Computed values

Within MACE-MPA-0 (machine-learned potential), a neutral Ba vacancy (site 2 of 2) in Ba2YInTe5 [P21] (36-atom cell, from the pure elements) is found to have a formation energy of 4.77 eV. Within PBE, V(Ga)⁰ in Al1 As2 Ga2 P1 [I-4m2] (pure-element reservoirs, 30-atom supercell) is found to have a formation energy of 3.87 eV. H(i)⁰ in Pb5 S4 Se3 Sn2 [C2] (pure-element reservoirs, 28-atom supercell) was studied in r2SCAN+rVV10 (remark: doubtful: it includes the strain energy of another functional's geometry), where its formation energy equals 1.49 eV. N(i)⁰ in N2 Ti1 Zr1 [P3m1] (pure-element reservoirs, 36-atom supercell) was studied in PET-OMat-S (machine-learned potential), where its formation energy equals 2.84 eV. Within SevenNet-l3i5 (machine-learned potential), Mo(S)⁰ in 2H-molybdenum disulfide (24-atom cell, S-rich growth conditions) (remark: doubtful: it includes the strain energy of another functional's geometry) is found to have a formation energy of 6.97 eV. A neutral Sc vacancy in ScIn2AlN4 [C2/m] (32-atom cell, from the pure elements) was studied in PBEsol, where its formation energy equals 8.76 eV. V(Al)⁰ in Al1 B2 Re2 [Cmmm] (pure-element reservoirs, 25-atom supercell) was studied in PET-MAD-S 1.6 (machine-learned potential), where its formation energy equals 1.12 eV. Within LDA, a neutral S vacancy (next to 4 Cd and 2 Pb) in PbCd4S5 [C2/m] (30-atom cell, from the pure elements) (remark: doubtful: it includes the strain energy of another functional's geometry) is found to have a formation energy of 2.91 eV. Within PET-OMAD-S (machine-learned potential), In(i)⁰ in Al1 In1 Te2 [R-3m] (pure-element reservoirs, 28-atom supercell) is found to have a formation energy of 1.49 eV. V(Ge)⁰ (site 7 of 7) in Ge7 Si5 [Cm] (36-atom cell, Ge-rich growth conditions) was studied in PET-OMat-S (machine-learned potential), where its formation energy equals 3.25 eV. Hf(Ti)⁰ (site 2 of 2) in Hf1 Se8 Ti2 Zr1 [Pm] (pure-element reservoirs, 24-atom supercell) was studied in PBEsol (remark: doubtful: it includes the strain energy of another functional's geometry), where its formation energy equals -0.90 eV. Within LDA, a neutral C vacancy in Ti2C [Fd-3m] (24-atom cell, C-rich) (remark: doubtful: it includes the strain energy of another functional's geometry) is found to have a formation energy of 3.30 eV.